Simulation summary

SrCuO in P-6m2 by r2SCAN => cell volume per atom 19.1 A^3/atom
LuMn4Si2 in P42/mnm by r2SCAN => bulk modulus B 78 GPa
VMnB in Cmcm by r2SCAN => shear modulus 150 GPa, modulus of elasticity 342 GPa
MgPdV2O6 in P1 by r2SCAN => magnetization M 0.00 Bohr magnetons per atom
Ni3Ga2As in Pnma, (011) surface, non-spin-polarized by PBEsol => electron work function 4.76 eV
Pd2S in Fmm2 by r2SCAN+rVV10 => density ρ 8.14 g/cm^3, E_hull (compound itself excluded from the hull) 54 meV/atom, E_coh 4.28 eV per atom, D(EF) 0.63 per eV per atom
YHfGe2N5 in P-6m2 by r2SCAN => density ρ 6.62 g/cm^3, E_hull (compound itself excluded from the hull) 300 meV/atom, E_coh 5.40 eV per atom
Ca5La3Ni2Ti4N12 in Amm2 by r2SCAN (remark: the magnetic order is undecided) => magnetization M 0.04 Bohr magnetons per atom
GeS5 in P1 by r2SCAN+rVV10 => cell volume per atom 25.8 A^3/atom
RbLi3TiS4 in P-43m by HSEsol => magnetization M 0.00 Bohr magnetons per atom
Ca8La12Fe8AgC12Sb7 in Fm-3m by r2SCAN => bulk modulus B 64 GPa
ZrMnSi in Pnma by r2SCAN => bulk modulus B 128 GPa
BeB4O6(OH)2 in P21, (201) surface by r2SCAN => surface energy γ 0.67 J/m^2
Ag2CdSnTe4 in I-42m by r2SCAN+rVV10 => magnetization M 0.00 Bohr magnetons per atom
Cu3In2Sb4 in I4/mcm by r2SCAN+rVV10 => density ρ 8.09 g/cm^3, E_hull (compound itself excluded from the hull) 246 meV/atom, E_coh 3.05 eV per atom, D(EF) 0.40 per eV per atom
Li2FeP4O12 in Pmna, element: Li by HSE06 => mean binding energy Eb of the Li atoms 5.08 eV, average voltage for full Li extraction 5.08 V, volume expansion on Li insertion, relative to the empty host 13.1 %, ΔE vs. competing phases (all Li extracted) 131 meV/atom, computed bandgap after full lithium extraction 0.73 eV
SrBeO2 in I-42d by r2SCAN => magnetization M 0.00 Bohr magnetons per atom
VSbO4Se in P21212 by r2SCAN+U+rVV10 (remark: the magnetic order is undecided) => magnetization M 0.29 Bohr magnetons per atom
Ta3Al3Bi4 in Cm by r2SCAN+rVV10 => cell volume per atom 24.2 A^3/atom
Sr4SnO5 in P1 by r2SCAN => enthalpy of formation -2.62 eV per atom
La3NiAlS7 in P63, double counting: following, bands: pbesol, kelvin: 600 by PBEsol+DMFT at 600 K with no U on the anions, paramagnetic => paramagnetic DMFT band gap 1.9 eV, largest long-time local moment (z component, paramagnetic DMFT) 1.71 μ_B, maximum DMFT instantaneous local moment √⟨m_z²⟩ 1.81 μ_B
VPdSi in Pnma, double counting: fixed, bands: pbesol, kelvin: 600 by PBEsol+DMFT at 600 K with a fixed double counting, paramagnetic => paramagnetic DMFT band gap 0.0 eV, correlation-induced mass enhancement calculated with DMFT 2.06, coefficient of the T-linear electronic heat capacity per formula unit in DMFT 13.7 mJ/(mol K²), largest long-time local moment (z component, paramagnetic DMFT) 1.07 μ_B, maximum DMFT instantaneous local moment √⟨m_z²⟩ 2.22 μ_B
AcFe2Ge2 in C2/m by r2SCAN+DMFT at 600 K with a fixed double counting, paramagnetic => paramagnetic DMFT band gap 0.0 eV, maximum DMFT instantaneous local moment √⟨m_z²⟩ 2.10 μ_B, largest long-time local moment (z component, paramagnetic DMFT) 1.12 μ_B
PtGaTaTe5 in C2/m by r2SCAN+rVV10 => density ρ 7.73 g/cm^3, E_hull (compound itself excluded from the hull) 26 meV/atom, E_coh 4.15 eV per atom